According to r²SCAN ΔSCF, N substituting for P adjacent to an In vacancy defect in zinc-blende InP (charge -3, atom: P with 3 In at 2.52 to 2.53 Å, 2.2 Å from the defect) (remark: such values missed their lab check, which had only other elements; one k-point can split like atoms by about 0.3 eV) has a P 2p BE shift vs. pristine crystal of -1.20 eV, a P 2p BE shift due to initial-state effects, relative to the perfect lattice of -1.17 eV and a final-state relaxation contribution to the P 2p BE shift from the perfect-lattice value of -0.03 eV.

According to PBEsol ΔSCF on r²SCAN geometries, W substituting for Ga in zinc-blende GaP in F-43m, No. 216 (charge -1, atom: P with 1 W at 2.33 Å and 3 Ga at 2.36 Å, 2.3 Å from the defect) (remark: such values missed their lab check, which had only other elements; one k-point can split like atoms by about 0.3 eV) has a P 2p BE shift vs. pristine crystal of -0.46 eV.